Calculated properties

MACE-MPA-0 (machine-learned potential) predicts that U2N2Se (P-3m1, #164) has a V/N of 17 Å³/atom.

rev-vdW-DF2 gives Sn3HfS3Se5 (P3m1, #156) ((0001) in-plane biaxial strain of +1%) a V/N of 25 Å³/atom.